DFT results

Within MACE-MPA-0 (machine-learned potential), the (11-20) surface of rhombohedral perovskite LaGaO3 (t_film = 5.6 Å) is found to have a surface energy γ of 0.84 J/m².

Within MACE-MPA-0 (machine-learned potential), the (0 0 1) surface of Ni3Sn2Sb2 (space group C2/m, monoclinic) (t_film = 5.0 Å) is found to have a surface energy γ of 0.41 J/m².

A neutral Zr vacancy defect in ZrN (space group P63/mmc, hexagonal) (in the nitrogen-rich limit, using a cell of 36 atoms) was studied in PBEsol, where its ΔEf equals 0.85 eV.

CdI2-type SnSe2 was studied in r2SCAN+D3(BJ), where its computed widest band gap in the vicinity of the Fermi level equals 0.574 eV and its computed HOMO-LUMO gap equals 0.574 eV. Experiment gives SnSe2 (P-3m1) a band gap of 1.0 eV (n-type).

Within r2SCAN, Hf2ZrTa3N6 (space group P3m1) is found to have a heat of formation of -1.53 eV/atom.

Within r2SCAN, the (001) surface of InI (space group Cmcm) (9.3 Å film) is found to have a nearest-neighbor distance averaged over all atoms of 3.178 Å, a vertical distance between the film's topmost and bottommost nuclei of 7.312 Å and a min. internuclear distance of 3.125 Å.

Within optB88-vdW, the (0001) surface of β-Si3N4 (t_film = 5.8 Å) is found to have an ionization energy of 6.43 eV.

SnSi3 (space group C2/m, monoclinic) was studied in r2SCAN, where its volume per atom equals 23.3 Å³/atom.